| crystal | case | functional | remark | result |
|---|---|---|---|---|
| surface reaction CH3CH2I_ads → CH3CHI_ads + H_ads on Mo(110) with 10.7 × 10¹⁴ cm⁻² of preadsorbed O | cell cross-section 1.12 nm^2 | rev-vdW-DF2 | this method missed its lab check on clean surfaces' barriers; the layer has a lower arrangement that the search missed; the layer rearranges into a higher form than its reference, and a lower one may exist; any barrier to entering the layer is left out; further bonds break past the saddle | transition-state energy relative to the gas-phase reactant -0.06 eV |
| unfunctionalized TiC(100) | ordered monolayer of the thiol C4H10S (R-SH → RS* + ½ H2, R = butyl), Γ = 5.36 molecules nm⁻², 1/cell | r²SCAN+rVV10 on rev-vdW-DF2 geometries | this kind of calculation missed its lab check; such changes were mostly too negative | work function shift ΔΦ on coating -2.22 eV |
| amorphous GaZnO_x (Ga/Zn = 5/1) | Ga atom (bonded to 4 O; 2.66 Å from the defect) (the higher in coupling of 2 such) at an O vacancy with two H 2.7 and 4.2 Å away (charge +2; as one H on metal and a hydroxyl; the missing O was bonded to 3 Ga; the metals nearest to the vacant site are Ga at 2.0 Å, Ga at 2.1 Å, Ga at 2.4 Å, Ga at 2.8 Å and Ga at 3.4 Å) | LAK on r²SCAN geometries | such values missed their lab check; a learned potential made the glass | ⁷¹Ga quadrupolar coupling constant C_Q 34.2 MHz |
| amorphous InGaO_x (In/Ga = 1/5) | metal with a share of the trapped electrons at an O vacancy (charge 0) | r²SCAN ΔSCF | not checked against measurements; a learned potential made the glass; some sites include a lasting rearrangement of the glass | Ga 2p ⟨ΔEb⟩ over 50 Ga sites (zero at the mean Ga binding energy of the film without defects) -0.44 eV; minimum Ga 2p core-level binding-energy shift over 50 Ga sites (relative to the Ga mean in the defect-free film) -1.31 eV; Ga 2p core-level binding energy shift relative to the Ga average in the defect-free film (maximum over 50 sites where the atom is Ga) 0.03 eV; 1σ of the Ga 2p CLS (N = 50 sites with Ga as that atom) 0.30 eV; Ga 2p XPS binding-energy shift from the element's average in the defect-free film (mean over the 40 sites 3-fold coordinated by O) -0.46 eV; Ga 2p XPS binding-energy shift from the element's average in the defect-free film (mean over the 10 sites 4-fold coordinated by O) -0.40 eV |
| lone Au ad-atom on Al(100) | - | transition-state theory on r²SCAN+rVV10 | this method missed its lab check on barriers | Γ_hop per path in the easiest direction at 25 °C 0.00018 s⁻¹; Γ_hop per path in the easiest direction at 100 °C 0.33 s⁻¹; Γ_hop per path in the easiest direction at 250 °C 1700 s⁻¹; Γ_hop per path in the easiest direction at 400 °C 200000 s⁻¹ |
| uncovered (111) face of palladium | O atom (in C5MoO5; bonded to C; O-C 1.16 Å; one of 3 alike) of reacted Mo(CO)6 (split into C5MoO5 (on Pd) and CO (on Pd)), adsorbed at an areal density of 0.95/nm² | RPBE ΔSCF on r²SCAN+rVV10 geometries | its lab check passed, but had no case like this; other products may be lower | O 1s binding energy (referenced to the Fermi level, calibrated to one measured line) 531.25 eV |
| one S atom on free-standing graphene with a four-atom hole (one C and its three neighbours) | - | rev-vdW-DF2 on r²SCAN+rVV10 geometries | r2SCAN+rVV10 missed the one such barrier measured; bonds of the sheet break open; partly strain, at r2SCAN+rVV10's lattice constant | ΔE from the free atom to the saddle point for through-sheet diffusion -4.68 eV; relative energy of the penetration transition state, pristine-sheet adatom reference -3.84 eV |
| anatase polymorph of TiO2 with 1 Dy and 1 Ta incorporated substitutionally at Ti sites for every 16 formula units | stress-free P1 structure, lowest-energy arrangement identified, parent anatase axes, a ≤ b | r²SCAN+rVV10 | this method missed its lab check; the cell is polar, so this may be a frozen ferroelectric's response | a-axis soft-mode frequency 246 cm^-1; frequency of the soft mode polarized along b 236 cm^-1; soft-mode frequency along the c axis 315 cm^-1; soft-mode dielectric strength normalised to the sum over all polar phonons (E ∥ a) 0.43; soft-mode share of the b-axis lattice permittivity 0.44; soft-mode fraction of the ionic dielectric constant along c 0.18 |
| MnCl2(10-14) | reaction MnI* + Cl* → Mn vacancy + MnClI(g) at a top Mn atom (originally bonded to 5 Cl), 1.58 nm^2 surface supercell | HSE06-D3(BJ)//r²SCAN+rVV10 | not checked against measurements | etch product desorption energy 3.06 eV |
| 4L GaS (AbbA BccB CaaC AccA stacking) | stacking listed bottom to top, anions in uppercase | DFT-LDA | not checked against measurements | avg. ESP at layer 2 atoms minus avg. ESP at layer 1 atoms (bottom-up numbering) -17.8 mV; avg. ESP at layer 3 atoms minus avg. ESP at layer 2 atoms (bottom-up numbering) -23.2 mV; avg. ESP at layer 4 atoms minus avg. ESP at layer 3 atoms (bottom-up numbering) -5.5 mV |
| amorphous-phase GeSe | reaction Ge-Ge + NH3 → Ge-NH2 + H-Ge of one molecule with one Ge-Ge bond, at one 2.5 Å bond picked for a low transition state, with the attacked Ge bonded to 4 Ge, and the leaving Ge to 3 Se and 1 Ge at angles of 92°, 93° and 148° to the bond | r²SCAN+rVV10 | a learned potential made the glass | zero-point correction ΔE_ZPE for the intact molecule adjacent to the bond before reaction (vs. isolated molecule and pristine glass) 0.12 eV |
| restructured form of amorphous SiO2 with F | one impact of a neutral 50 eV Ar atom, incident at 30° from the normal, on a line that passes 1.22 Å from F at the top and 0.88 Å from O 3.1 Å below the top, slab at 0 K, depths below the host's highest atom, negative above it | r²SCAN molecular dynamics | one trajectory, not a mean; a learned potential made the glass | projectile depth in the 27.7 fs snapshot -0.05 Å; projectile depth in the 32.4 fs snapshot 0.36 Å; projectile depth in the 49.6 fs snapshot 1.67 Å; projectile depth in the 53.8 fs snapshot 1.84 Å; projectile depth in the 90.7 fs snapshot 2.29 Å; projectile depth in the 127.4 fs snapshot 1.17 Å |
| O vacancy near the interface of HfO2/SiO2 on Si(001) (model 2) | 0.3 Å into the amorphous HfO2 from interface 3, the second interface of SiO2 with HfO2, at a site bonded to 3 Hf, Fermi level at the VBM of Si, against O2 molecules | r2SCAN meta-GGA | one site in one model; the defect moves or rebonds away from this site; not converged with the cell's size; a lower structure may be missing; not checked against measurements | E_form(q = +2) 3.60 eV |
| reduced-density amorphous InGaZnO4 (ρ = 5.53 g cm⁻³) | In atom (bonded to 5 O; 3.74 Å from the defect) at an O vacancy with one H 4.3 Å away (charge +1; as H on metal; the missing O was bonded to 3 Ga and 1 Zn; the metals nearest to the vacant site are Ga at 2.1 Å, Zn at 2.2 Å, Ga at 2.4 Å, Ga at 2.5 Å and Ga at 3.1 Å) | r2SCAN meta-GGA | such values missed their lab check, which had only other elements; a learned potential made the glass; the structure isn't a minimum in HSE06 | ¹¹⁵In nuclear quadrupole coupling constant (C_Q) 242 MHz; EFG asymmetry parameter η 0.87 |
| (100)-oriented MgO with a clean surface | ligand transfer O* + MoF6 → O-MoF5* + F*, which hands F to a top Mg atom (originally bonded to 5 O), 1.41 nm^2 surface supercell | rev-vdW-DF2//r²SCAN+rVV10 | not checked against measurements; a higher saddle may lie on the way; a lower path may exist; the path was followed in a higher electronic state | barrier height measured from the adsorbed state 1.39 eV; transition-state energy relative to the separated reactants -0.48 eV |
| amorphous In-Ga-Zn-O (In:Ga:Zn = 1:2:1) | O atom (bonded to 2 In and 1 Ga; 2.54 Å from the defect) at an O vacancy (charge +2; the missing O was bonded to 1 In and 2 Ga; nearest metals In at 2.4 Å, Ga at 2.4 Å, Zn at 2.7 Å, Zn at 2.8 Å and Zn at 3.0 Å) | r2SCAN meta-GGA | not checked against measurements; a learned potential made the glass; without the cell's charged background, about 0.2 eV higher per unit of positive charge; with the core hole its sign may differ | O 1s XPS binding energy shift (initial-state approximation) referenced to the mean of all O sites in the defect-free film -0.04 eV; initial-state oxygen 1s core-electron binding energy minus that of the same atom without the defect 0.21 eV |